First-principles data

IrRh2Sc3Sn3 (space group P-62m, #189), (10-10) facet, 12.8 Å slab | DFT-PBEsol | density of states within about 0.2 eV of the Fermi level: 0.683 states/eV per atom
Mn5MoV4 (space group P4/mmm, #123), (1 1 0) facet, 4.0 Å slab | HISS | work function: 4.6 eV
ordered Hf2.5Ti0.5CN2 (space group P-3m1, #164), neutral point defect Ti_Hf (site 2 of 3), 36-atom simulation cell, with respect to the elemental phases | DFT-PBEsol | defect formation energy: 0.2 eV
V4CP2N (space group P-3m1), neutral N vacancy, 32-atom cell | mBEEF | density of states within about 0.4 eV of the Fermi level: 0.505 states/eV per atom
Cr4AlGeC2 (space group P-6m2), (11-20) surface, 7.1 Å film | DFT (r2SCAN) (remark: doubtful) | work function: 4.1 eV
O4PdSr2 (space group Pbam, #55), (0 1 0) facet, 4.9 Å slab | hybrid DFT (HSE06) | mean distance to the nearest neighbour: 2.098 Å | distance between the film's outermost nuclei: 3.593 Å | shortest distance between two atoms: 2.017 Å
La2Pd2Sn, film with its surfaces parallel to the (100) planes, slab thickness of about 12 Å, indexed in the ordered cell, La atoms nearest the surface replaced with Y | DFT (r2SCAN) | density of states within about 0.2 eV of the Fermi level: 0.485 states/eV per atom
InGa4P5 (space group R3m), (11-20) surface, 5.9 Å film | hybrid DFT (HSE06) | electron affinity: 4.7 eV
K2MgSnTe4 (space group I-42m) | DFT-PBEsol | calculated smallest direct gap: 0.959 eV
ScTe (space group P6_3/mmc, #194), point defect S_Te (site 2 of 2), doped with 25% sulfur | hybrid DFT (HSE06) (remark: doubtful: the average over energy may be far from the value at the Fermi level itself, and can even change the other way) | density of states within about 0.4 eV of the Fermi level: 0.468 states/eV per atom
Au3Cr (space group I4/mmm, #139), neutral point defect Va_Cr, gold-rich, 32 atoms/cell | DFT (r2SCAN) | defect formation energy: 0.4 eV
MgMnO6Sc2 (space group R-3, #148), (11-20) facet, 10.5 Å slab | r2SCAN+rVV10 | ionization energy: 6.0 eV
ordered Cd0.5Hg0.5Te (space group Pm, #6), point defect Al_Hg (site 1 of 3), 1 out of 6 | r2SCAN+SOC (remark: doubtful: it includes the strain energy of another functional's geometry) | substitution energy: 0.1 eV
ordered Ga0.25Al0.75As0.5Sb0.5 (space group Cm, #8) | DFT (LDA) | energy of formation: -0.3 eV/atom
AgSn2 (space group I4/mmm, #139), neutral point defect Sn_Ag, cell size N_atoms = 27 | HSE03 | density of states within about 0.4 eV of the Fermi level: 0.371 states/eV per atom
Rh5SrY4 (space group P4/mmm, #123) | MACE-MPA-0 (machine-learned potential) | elastic constant C44: 31.74 GPa | Poisson's ratio (Hill average): 0.330 | longitudinal speed of sound in a polycrystal: 4.271 km/s | transverse speed of sound in a polycrystal: 2.152 km/s | elastic Debye temperature: 260.4 K